First-principles data

r2SCAN run on copper in Fm-3m, No. 225, Ti-S complex formed by replacing two Cu atoms with one Ti and one S, supercell of 108 sites, pair distance 3.35 Å, ideal sites 3.57 Å apart, 4 shared host neighbours finished: shortest sulfur-copper distance = 2.43 angstrom, off-centre shift of sulfur relative to its lattice site = 0.24 angstrom